## Al8CuRu6Pt (space group Pmmm, #47)
SevenNet-l3i5 (machine-learned potential) results
Hill-averaged shear modulus GH: 55.14 GPa
E_Hill: 149.8 GPa

## Al3IrCoNi (space group P4mm, #99)
PET-OMat-S (machine-learned potential) results
Hill-averaged shear modulus GH: 93.49 GPa
E_Hill: 239.6 GPa
c11: 272.4 GPa
c12: 133.9 GPa
c13: 144.3 GPa
c33: 253.4 GPa